Computed values

Crystal, Space group, Functional, Remark, Result
trigonal MgAu₂ZnAl, P3m1, DFT (LDA), -, computed band gap 0.00 eV
orthorhombic zinc silicon diarsenide (ZnSiAs₂), Pna2₁, DFT-PBEsol, doubtful, static dielectric constant 14.0